DFT results

| Crystal | Space group | Method | Electric field gradient Vzz at Rb [×10²¹ V/m²] | Asymmetry parameter η of the Rb EFG tensor | Magnitude of CQ(Rb) [MHz] | max. NQR freq. (Rb) [MHz] | Electric field gradient Vzz at Tc [×10²¹ V/m²] | Asymmetry parameter η of the Tc EFG tensor |
|---|---|---|---|---|---|---|---|---|
| RbHg2TcBr8 | P-1 | r2SCAN+rVV10 | -3.53 | 0.58 | 11.4 | 6.01 | 16.6 | 0.17 |